* Hf0.5Zr0.5O2:Gd (6.25 cat%) in the monoclinic P21/c phase with compensating V_O on 1.56% of sites, film constrained in plane to the (001) net of the polar phase, biaxially strained by -2%, own lowest-energy orientation, alloy modeled by one Hf15Zr15Gd2O63 SQS: PBEsol (remark: not checked against measurements) ε_r^S (static, mean) 18.2, static ε^S_33 in the film frame, long axis along the normal and twofold axis in the plane 15.9, mean optical dielectric constant 5.08, lowest principal clamped static permittivity ε^S 15.6, intermediate principal value of the clamped static dielectric tensor 19.1, maximum principal value of the clamped static dielectric tensor (constant strain) 20.0
* polar orthorhombic (Pca21) HfO2 with Mg on 3.12% of the cation sites and compensating vacancies on 1.56% of the O sites, (001) thin film under -1% biaxial strain, one quasirandom Hf31MgO63 supercell: r²SCAN+rVV10 (remark: not checked against measurements) ε_r^S (static, mean) 20.0, static relative permittivity ε_r along the film normal at constant strain 21.2, mean optical dielectric constant 4.67, low-frequency dielectric constant along [100], the long axis, at constant strain 17.8, constant-strain static dielectric constant, b-axis component 21.0, κ along the polar axis c (static, fixed strain) 21.2
* polar o-phase of HfO2 (Pca2_1) with Si substituting 3.12% of the cations and 3.12% of the O sites left vacant without charge compensation, 0 GPa, Hf31SiO62 quasirandom supercell, single configuration: LDA (remark: not checked against measurements) ε_r^S (static, mean) 21.7, mean optical dielectric constant 5.65, low-frequency dielectric constant along [100], the long axis, at constant strain 19.5, constant-strain static dielectric constant, b-axis component 23.7, κ along the polar axis c (static, fixed strain) 21.8
* HfO2:Ce (6.25 cat%) in the monoclinic P21/c phase, 0 GPa, Hf30Ce2O64 quasirandom supercell, single configuration: LDA ε_r^S (static, mean) 18.3, lowest principal clamped static permittivity ε^S 15.2, intermediate principal value of the clamped static dielectric tensor 18.9, maximum principal value of the clamped static dielectric tensor (constant strain) 20.9
* polar orthorhombic (Pca21) ZrO2 with Ba on 6.25% of the cation sites and compensating vacancies on 3.12% of the O sites, (001) film at -2% biaxial strain, one quasi-random Zr30Ba2O62 cell: LDA (remark: not checked against measurements) ε_r^S (static, mean) 24.0, static relative permittivity ε_r along the film normal at constant strain 28.0, mean optical dielectric constant 5.45, low-frequency dielectric constant along [100], the long axis, at constant strain 20.5, constant-strain static dielectric constant, b-axis component 23.4, κ along the polar axis c (static, fixed strain) 28.0
* rock-salt MgO supercell with 1 of its 16 Mg atoms replaced by Be, (111) film clamped to the lattice of VN, space group Cm, pseudocubic axes a ≤ b ≤ c, single domain at 0 K and fixed strain: PBEsol (remark: the same calculation in r2SCAN+rVV10 missed its lab check; r2SCAN+rVV10 misses the rise in permittivity seen in real (Be,Mg)O films) average static dielectric constant 9.73, out-of-plane static dielectric constant 10.5, static dielectric constant along a 9.66, static permittivity ε_b 9.66, c-axis static κ 9.86
* anatase-type TiO2 with Ge occupying 5 of the Ti sites in 8 formula units, one quasirandom arrangement, sp. gr. P2, ideal anatase axes labeled so that a ≤ b, monodomain at T = 0 K, cell parameters fixed at zero-stress values: PBEsol (remark: the same calculation in r2SCAN+rVV10 missed its lab check) average static dielectric constant 17.7, static dielectric constant along a 19.5, static permittivity ε_b 19.5, c-axis static κ 13.9
* Mg-doped tetragonal (P42/nmc) ZrO2 with Mg on 3.12% of cation sites and compensating vacancies on 1.56% of O sites, film constrained in plane to the (111) net of the polar phase, biaxially strained by +2%, own lowest-energy orientation, alloy modeled by one Zr31MgO63 SQS: r²SCAN+rVV10 (remark: this method missed its lab check; the tetragonal cell is distorted, and is tetragonal only on average) ε_r^S (static, mean) 39.4, static relative permittivity perpendicular to the film plane, strain held fixed, 4-fold axis inclined about 55° to the normal 28.9, lowest principal clamped static permittivity ε^S 19.7, intermediate principal value of the clamped static dielectric tensor 37.5, maximum principal value of the clamped static dielectric tensor (constant strain) 61.0
* perovskite-type SrTiO3 in which calcium replaces 1 of the strontium atoms in 8 formula units, P-4m2, relaxed at zero stress, pseudocubic axes a ≤ b ≤ c, monodomain, mechanically clamped response at 0 K: LDA (remark: the same calculation in r2SCAN+rVV10 missed its lab check; functionals disagree on whether it's polar; omits the quantum motion that keeps real SrTiO3 non-polar) average static dielectric constant 780, static dielectric constant along a 1000, static permittivity ε_b 1000, c-axis static κ 345
* Gd-doped tetragonal (P42/nmc) ZrO2 with Gd on 6.25% of cation sites and compensating vacancies on 1.56% of O sites, film constrained in plane to the (001) net of the polar phase, biaxially strained by -2%, own lowest-energy orientation, alloy modeled by one Zr30Gd2O63 SQS: LDA (remark: the same calculation in r2SCAN+rVV10 missed its lab check) ε_r^S (static, mean) 32.5, out-of-plane static dielectric constant (constant strain, c axis in plane) 36.4, lowest principal clamped static permittivity ε^S 23.9, intermediate principal value of the clamped static dielectric tensor 35.1, maximum principal value of the clamped static dielectric tensor (constant strain) 38.5
* TiO2:In (rutile, 2 In_Ti + 1 V_O in 12 f.u.), lowest arrangement found, stress-free, space group Pm, the ideal rutile cell's axes a ≤ b, single domain at 0 K and fixed strain: r²SCAN+rVV10 with PBEsol's Born charges and ε∞ (remark: this method missed its lab check; the rutile cell can't hold a distortion that may lower it; the cell is polar, so this may be a frozen ferroelectric's response; undoped rutile TiO2 comes out much too soft) average static dielectric constant 57.0, static dielectric constant along a 47.8, static permittivity ε_b 47.8, c-axis static κ 75.4
* Ba-doped tetragonal (P42/nmc) HfO2 with Ba on 3.12% of cation sites and compensating vacancies on 1.56% of O sites, film constrained in plane to the (111) net of the polar phase, biaxially strained by -1%, own lowest-energy orientation, alloy modeled by one Hf31BaO63 SQS: r²SCAN (remark: the same calculation in r2SCAN+rVV10 missed its lab check; the tetragonal cell is distorted, and is tetragonal only on average) ε_r^S (static, mean) 30.9, static relative permittivity perpendicular to the film plane, strain held fixed, 4-fold axis inclined about 55° to the normal 35.7, lowest principal clamped static permittivity ε^S 25.1, intermediate principal value of the clamped static dielectric tensor 30.9, maximum principal value of the clamped static dielectric tensor (constant strain) 36.7
* tetragonal (P42/nmc) Hf0.5Zr0.5O2 with La on 3.12% of the cation sites, Gd on 3.12% of the cation sites and compensating vacancies on 1.56% of the O sites, stress-free, one quasi-random Hf15Zr15LaGdO63 cell: HSE06 (remark: the same calculation in r2SCAN+rVV10 missed its lab check; the tetragonal cell is distorted, and is tetragonal only on average; the cell is held, and may deform if free; linear only in small fields) ε_r^S (static, mean) 37.2, lowest principal clamped static permittivity ε^S 21.1, intermediate principal value of the clamped static dielectric tensor 38.7, maximum principal value of the clamped static dielectric tensor (constant strain) 51.9
* polar orthorhombic (Pca21) Hf0.5Zr0.5O2 with Mg on 3.12% of the cation sites and compensating vacancies on 1.56% of the O sites, (111) thin film under -2% biaxial strain, one quasirandom Zr16Hf15MgO63 supercell: r²SCAN (remark: not checked against measurements) ε_r^S (static, mean) 22.6, static relative permittivity ε_r along the film normal at constant strain 24.2, mean optical dielectric constant 4.81, low-frequency dielectric constant along [100], the long axis, at constant strain 19.3, constant-strain static dielectric constant, b-axis component 23.6, κ along the polar axis c (static, fixed strain) 24.8
* HfO2:Gd (12.5 cat%) in the monoclinic P21/c phase with compensating V_O on 3.12% of sites, 0 GPa, Hf28Gd4O62 quasirandom supercell, single configuration: r²SCAN+rVV10 ε_r^S (static, mean) 17.3, lowest principal clamped static permittivity ε^S 14.9, intermediate principal value of the clamped static dielectric tensor 17.8, maximum principal value of the clamped static dielectric tensor (constant strain) 19.2
* gallium-doped TiO2 anatase (4 Ga in place of titanium and 2 vacant oxygen sites in 8 formula units), lowest-energy configuration found, relaxed to zero stress, space group P1, parent anatase axes with a ≤ b, single domain at 0 K and constant strain: r²SCAN+rVV10 with PBEsol's Born charges and ε∞ (remark: this method missed its lab check; the anatase cell is probably only metastable; the anatase cell is partly reconstructed) average static dielectric constant 18.3, static dielectric constant along a 13.1, static permittivity ε_b 22.8, c-axis static κ 19.1